Computed values

According to HSE06@PBE, hexagonal Na$_3$Sb in P6$_3$/mmc (at 4 GPa) has a theoretical E$_g$ of 1.48 eV. In the lab, Na3Sb (hexagonal, Na3As type, P63/mmc) shows a band gap of 1.1 eV (n-type).

At the PET-OMat-S (machine-learned potential) level, LiInTe2 in P-4m2 shows a C44 of 9.76 GPa.

According to GGA-PBE, the hafnium tantalum niobium nitride HfTa$_2$Nb$_2$N$_5$ in I4mm (+1.5% biaxial strain in the (001) plane) has a mean in-plane stress (negative in compression) of 10.09 GPa.

At the GGA-PBE level, Sn2GeSi in R3m shows a ΔH$_f$ of 0.18 eV atom⁻¹.

According to MACE-MPA-0 (machine-learned potential), AuPO$_2$ in R-3m (remark: without LO-TO splitting) has a top zone-centre optical mode of 526 cm^-1.

According to GGA-PBE, KNaH$_2$Te$_2$ in Pm (+3.6% uniaxial strain along [010]) has a mean atomic volume of 29.5 Å3/atom.

According to PW91, intermetallic LaBi$_2$ in Cmce (remark: doubtful: it includes the strain energy of another functional's geometry) has a ΔH$_f$ of -0.73 eV atom⁻¹.

At the GGA-PBE level, a two-dimensional (2D) nanosheet of titanium selenide TiSe$_2$ shows a mean density of states in a window of roughly ±0.2 eV centred on E$_F$ of 0.278 states/eV per atom.

According to PET-OMAD-S (machine-learned potential), SnSi$_3$C$_2$Ge$_2$ in P3m1 has a ΔH$_f$ of 0.34 eV atom⁻¹.

According to GGA-PBEsol, intermetallic Fe$_6$PdSn$_4$ in R-3m has a magnetization M of 1.09 μB per atom.

At the HSE06@PBE level, Cs2Ba2Cl5Br in Cmmm shows a theoretical E$_g$ (direct) of 5.710 eV.

At the HSE06 level, the rubidium telluride Rb$_2$Te in P6$_3$/mmc (at 6 GPa) shows a theoretical E$_g$ of 3.13 eV. Measurements on Rb2Te (phase not stated) at ambient pressure find a band gap of 3.3 eV.

According to LDA, delta-TaNi$_3$ has a mean density of states in a window of roughly ±0.2 eV centred on E$_F$ of 0.619 states/eV per atom.

According to GGA-PBEsol, the hafnium oxide HfO$_2$ in P4$_2$/nmc (at 4 GPa) has a volumetric change of -1.861 %.

According to PBE+D3(BJ), BiSb3Se3Te3 in R3m (-1.6% uniaxial strain along [100]) has a theoretical E$_g$ (direct) of 0.216 eV.

According to PBE+D3(BJ), TaWMo2S8 in Pmm2 (+1.6% uniaxial strain along [001], other dimensions held) has a mean nearest-neighbour distance of 2.415 Å, a minimum first-shell coordination distance d$_{min}$ of S of 2.410 Å and a longest center-to-vertex distance in the S coordination polyhedron of 2.454 Å.

According to GGA-PBEsol, BaCaIrO4 in I4mm (on the lattice of BaSrIrO4) has a mean density of states in a window of roughly ±0.2 eV centred on E$_F$ of 0.568 states/eV per atom, a spin polarization near E$_F$ of -4.10 % and a largest on-site spin moment of 0.090 Bohr magnetons.

At the PBE+U level, V3Mn3Tl4O12 in F222 shows a magnetization M of 0.31 μB per atom.

At the LDA level, the aluminum yttrium oxide AlYO$_3$ in P3m1 shows a static k value of 14.0. Measurements on AlYO3 (phase not stated) find a static permittivity of 16 (77 K, at 10 GHz).

According to GFN1-xTB (tight binding), BN in Fmm2 (+4.5% biaxial strain in the (010) plane) has a frequency of the lowest Γ-point optical mode (negative values denote imaginary frequencies) of 662.4 cm^-1.

According to r²SCAN, Ge$_2$HfTiO$_6$ in Fm-3m (on the lattice of Sn2HfTiO6) has an electron effective mass of 0.30 m_0.

According to GGA-PBEsol, the zirconium niobium silicide ZrNbSi$_2$ in Pmc2$_1$ has a ΔH$_f$ of -0.82 eV atom⁻¹.

At the PBEsol+U level, the lithium lanthanum vanadium oxide LiLaV$_2$O$_7$ in I-4m2 (+3% uniaxial strain along [110]) shows an electron effective mass of 0.51 m_0.

At the GGA-PBE level, ordered Ge$_{0.125}$Si$_{0.875}$C in P3m1 (-1.5% uniaxial strain along [0001]) shows an electron effective mass of 0.35 m_0.